First-principles data

Task: estimate the RPBE on r2SCAN geometries result for Zn_i in amorphous Cu50Zr50 (seeded in the largest open-volume sites and relaxed, site-averaged) (remark: not checked against measurements; a learned potential made the glass; other atoms move most in some hops).
Answer: solution energy at the saddle point of the lowest-barrier hop, relative to bulk Zn 0.65 eV

Q: What does PBEsol on HSE06 geometries give for Al on Y's site next to interstitial H in cubic Y2O3 (Ia-3) (charge +2, spin 1/2, on the Y site with 6 O at a mean 2.28 Å, about C1 symmetry, nucleus: Y with 6 O at 2.19 to 2.41 Å, 2.32 Å from the atom with the most spin) (remark: the isotropic part lacks core polarization)?
A: The ⁸⁹Y isotropic hyperfine coupling constant is 4.07 MHz and the ⁸⁹Y dipolar hyperfine coupling constant T (A∥ = A_iso + 2T) is 0.14 MHz.

Q: What does rev-vdW-DF2 on r2SCAN+rVV10 geometries give for the reaction Hf-N + H2 → Hf-H + H-N of one molecule with one Hf-N bond in Hf2Si2O5N2 (amorphous) (local environment of one typical 2.22 Å bond: 3 O and 4 N around the attacked Hf, 4 Hf around the leaving N, whose remaining bonds make 94°, 112° and 113° with that bond) (remark: the same calculation in r2SCAN+rVV10 missed its lab check on reaction energies; a learned potential made the glass; other bonds change too; the search is unsure in glasses with a metal; the attacked bond doesn't fully break; includes a lasting rearrangement of the glass)?
A: The overall reaction energy from the free gas molecule and guest-free glass to the product (negative if downhill) is 1.63 eV.

Q: What does r2SCAN give for C on O's site next to a vacancy of O in β-Ga2O3 (C2/m) (on the O site with 4 Ga neighbours at a mean 2.01 Å and the O site with 3 Ga neighbours at a mean 1.87 Å, net spin 1 μB at charge +3 and 0 μB at charge +2) (remark: one charge is never the lowest (negative U); the pair isn't bound at some charges; from an extrapolated curve; such barriers missed their lab check, and real ones can be far lower)?
A: The non-radiative electron-capture barrier by Marcus theory, starting from charge state +3 is 0.53 eV.

Q: What does LDA give for wurtzite AlN with Zn on 25% of the cation sites and Sn on 25% of the cation sites (stress-free, one quasi-random Al24Zn12Sn12N48 cell, uniform polarization reversal through the layered hexagonal structure) (remark: not checked against measurements)?
A: The polarization reversal barrier is 279.0 meV per formula unit, the energy of the switched state relative to the initial state, with the dopant sites unchanged is -3.1 meV per formula unit and the c-axis spontaneous polarization, half the polarization change on switching is 129.2 μC/cm².

Q: What does r2SCAN give for a Ga atom (bonded to 4 O; 2.06 Å from the defect) at an O vacancy (charge +2; the missing O was bonded to 3 Ga; nearest metals Ga at 1.9 Å, Ga at 1.9 Å, Ga at 2.1 Å, Ga at 3.2 Å and Zn at 3.5 Å) in amorphous Ga-Zn oxide (Ga:Zn = 2:1) (remark: not checked against measurements; a learned potential made the glass; includes a lasting rearrangement of the glass; without the cell's charged background, about 0.2 eV higher per unit of positive charge; with the core hole its sign may differ)?
A: The initial-state Ga 1s core-level binding energy shift relative to the Ga average in the defect-free film is 0.58 eV and the initial-state chemical shift of the Ga 1s XPS binding energy from the same atom's defect-free value is 0.28 eV.

Q: What does HSE06 give for a nearest-neighbor Al(Sn)–Ga(Sn) pair in rutile tin(IV) oxide (P42/mnm, tetragonal) (charge -1, spin 1/2, about Cs symmetry, nucleus: Al with 6 O at 1.87 to 2.09 Å, part of the defect, 2.09 Å from the atom with the most spin) (remark: the isotropic part lacks core polarization)?
A: The ²⁷Al Fermi contact coupling A_iso is -13.2 MHz and the ²⁷Al dipolar hyperfine coupling b (A∥ = a_iso + 2b) is 0.96 MHz.

Task: estimate the r2SCAN ΔSCF result for a nearest-neighbor Zr(Al)–N(i) pair in wurtzite aluminium nitride (P63mc, hexagonal) (charge 0, atom: N with 1 N at 1.48 Å, 2 Al at 1.78 to 1.91 Å and 1 Zr at 2.08 Å, part of the defect) (remark: such values missed their lab check).
Answer: N 1s BE shift vs. pristine crystal 0.16 eV, initial-state N 1s binding-energy shift with respect to the pristine crystal 0.27 eV and final-state term of the N 1s CLS (referenced to the defect-free bulk) -0.11 eV